DFT-HSE06 gives orthorhombic Co-Ni compound CoNi₅ in Amm2 a calculated Eg of 0.00 eV.
DFT-HSE06 gives Ba2Ca2AsBiS in I4mm a calculated Eg of 1.03 eV.